Calculations on TlPtF3 in Pm-3m with TM yield a DOS near E_F (about ±0.2 eV) of 0.264 states/eV per atom.
Calculations on AgLiIn2Te4 in I-4 with PET-OMat-S+D3(BJ) (machine-learned potential) yield a ΔH_f of -0.4 eV atom⁻¹.
With MACE-MPA-0 (machine-learned potential), we obtain for ZrCoNi in Cmcm a Hill-averaged shear modulus G_H of 54.84 GPa, an E_VRH of 147.6 GPa, a Poisson's ratio (Hill) of 0.345, a longitudinal acoustic velocity (polycrystalline average) of 5.398 km/s, an isotropic aggregate V_S of 2.623 km/s and a Debye temperature from elastic wave velocities of 359.8 K.
With HSE03, we obtain for Pt2ZnGe2 in P-3m1 (at 8 GPa) a DOS near E_F (about ±0.2 eV) of 0.243 states/eV per atom.